First-principles data

Compound	System	Method	Remark	Result
interstitial O near the interface of SiO2 on the polar faces of Al0.25Ga0.75N	0.4 Å into the amorphous SiO2 from interface 2, the N face, (000-1), of Al0.25Ga0.75N against SiO2, bonded to 1 N + 1 Si at charge +1, bonded to 1 Al + 1 Ga + 1 Si at charge -2	HISS	one site in one model; not converged with the cell's size; the same calculation in HSE06 missed its lab check	disproportionation energy U_eff for 2 D^q → D^(q+1) + D^(q−1), q = -1 -1.07 eV
C_Si near the 4H-SiC(11-20)/SiO2 interface	d = 2.0 Å from interface 2 into a-SiO2, first shell 1 C / 3 O	TASK	one site in one model; includes a wider rearrangement of the stack; its depth differs with its charge; the same calculation in HSE06 missed its lab check	disproportionation energy U_eff for 2 D^q → D^(q+1) + D^(q−1), q = +1 2.27 eV
near-interfacial oxygen vacancy in the HfO2/GaAs(110) system	4.2 Å inside the amorphous HfO2 layer from interface 1, the top (110) GaAs face, 4 Hf neighbours bonded	DFT-r2SCAN	one site in one model; includes a wider rearrangement of the stack; not converged with the cell's size; the same calculation in HSE06 missed its lab check	disproportionation energy U_eff for 2 D^q → D^(q+1) + D^(q−1), q = 0 1.10 eV
near-interfacial V_O in an amorphous ZrO2/SiO2 bilayer, both layers amorphous	5.7 Å deep in the a-ZrO2 layer measured from interface 2, bonded to 3 Zr	DFT-HSE06	one site in one model; a lower structure may be missing; this method missed its lab check	disproportionation energy U_eff for 2 D^q → D^(q+1) + D^(q−1), q = +1 0.12 eV
V_Si near the pseudomorphic Ge/Si(001) interface	0.7 Å into the Si from interface 1, at a site bonded to 2 Ge + 2 Si	DFT-r2SCAN	one site in one model; a nearby site is lower; a lower state of another sort isn't counted; the same calculation in HSE06 missed its lab check	disproportionation energy U_eff for 2 D^q → D^(q+1) + D^(q−1), q = -1 0.23 eV
interstitial H near the interface of nitrided SiO2 on Si0.75Ge0.25(110) strained to Si	0.5 Å from interface 1 in a-SiO2, bonded to 1 N for q = +1 and to 1 Si for q = -1	DFT-r2SCAN	one site in one model; the H stays a proton, with its electrons on the stack's own atoms; the same calculation in HSE06 missed its lab check	disproportionation energy U_eff for 2 D^q → D^(q+1) + D^(q−1), q = 0 -0.70 eV
extra O atom at an interstitial site near the amorphous Al2O3/amorphous In3GaZn2O8 interface	1.3 Å from interface 1 in a-Al2O3, bonded to 2 O for q = +2 and to 3 Al for q = -2	HISS	one site in one model; includes a wider rearrangement of the stack; not converged with the cell's size; its depth differs with its charge; the same calculation in HSE06 missed its lab check	disproportionation energy U_eff for 2 D^q → D^(q+1) + D^(q−1), q = +1 1.74 eV
O vacancy near the interface in Hf0.5Zr0.5O2/SiO2/Si(001)	2.1 Å into the amorphous SiO2 from interface 2, the first interface of SiO2 with Hf0.5Zr0.5O2, at a site bonded to 2 Si	HISS	one site in one model; includes a wider rearrangement of the stack; not converged with the cell's size; the same calculation in HSE06 missed its lab check	disproportionation energy U_eff for 2 D^q → D^(q+1) + D^(q−1), q = +1 -0.85 eV